First-principles data

Q: What does r2SCAN+rVV10 give for the band of the bend of OH bonded to Si (the 3rd highest in wavenumber of 3 such; 3 modes per cell) at the reacting site after the step O-H* + Hf(OMe)4 → O-Hf(OMe)3* + MeOH on (101) surface of α-cristobalite SiO2 with 4.9 Q³ silanols/nm² (supercell cross-section 1.6 nm²) (remark: the product may have lower forms)?
A: The share of the named motion in the band is 78 %.

Task: estimate the r2SCAN+rVV10 result for the band of the rock of GeH3 bonded to Si (mixed with the motion of the slab's own bonds; 2 modes per cell) at the reacting site after the step GeH4(g) → GeH3* + H* (at two neighbouring top atoms (bare Si and bare Si)) on otherwise hydrogen-terminated Si(111) surface (supercell cross-section 1.2 nm²) (remark: the product may have lower forms; less sure, as it couples to atoms that were held).
Answer: share of the named motion in the band 74 %